Calculations on bis(acetylacetonato)dicarbonylruthenium adsorbed on SiOCH, modeled as methylated amorphous SiO2 with 2.8 Si-CH3 and 1.4 OH per nm² (slab cell with a surface area of 1.45 nm²) with optB88-vdW//r²SCAN+rVV10 (remark: not checked against measurements; one patch of a glass that a learned potential made; the slab may have a lower form) yield a molecular adsorption energy (negative if bound) of -1.36 eV.